First-principles data

formula, symmetry, system, theory, remark, energy relative to the P4/mmm ordering [meV per atom]
Pb3CdS4, P4/mmm, P4mm order, vdW-DF-C09, doubtful: it includes the strain energy of another functional's geometry, -0.030
Ir3CuAl4, I4/mmm, "I4/mmm ordered phase, 50% dissimilar pairs", WC, doubtful: it includes the strain energy of another functional's geometry, 0.618